Simulation summary

* Hf2Zr3Zn in P4/mmm, No. 123: r2SCAN plasma frequency 4.18 eV, rms Fermi velocity 3.38 ×10⁵ m/s, resistivity times mean free path 10.5 ×10⁻¹⁶ Ω m², lowest plasma frequency 3.52 eV, highest plasma frequency 4.47 eV, resistivity times mean free path along best axis 8.87 ×10⁻¹⁶ Ω m²
* Ni2Cu5Ga in Pbam, No. 55: r2SCAN plasma frequency 4.74 eV, rms Fermi velocity 6.07 ×10⁵ m/s, resistivity times mean free path 14.6 ×10⁻¹⁶ Ω m², lowest plasma frequency 4.42 eV, highest plasma frequency 5.08 eV, resistivity times mean free path along best axis 12.9 ×10⁻¹⁶ Ω m²
* KNa2Hg4 in I4/mmm, No. 139: r2SCAN plasma frequency 4.45 eV, rms Fermi velocity 7.61 ×10⁵ m/s, resistivity times mean free path 20.1 ×10⁻¹⁶ Ω m², lowest plasma frequency 3.35 eV, highest plasma frequency 4.90 eV, resistivity times mean free path along best axis 17.0 ×10⁻¹⁶ Ω m²
* Pt2Bi3 in R-3c, No. 167: r2SCAN+rVV10 plasma frequency 3.97 eV, rms Fermi velocity 6.13 ×10⁵ m/s, resistivity times mean free path 20.3 ×10⁻¹⁶ Ω m², lowest plasma frequency 3.88 eV, highest plasma frequency 4.14 eV, resistivity times mean free path along best axis 19.1 ×10⁻¹⁶ Ω m²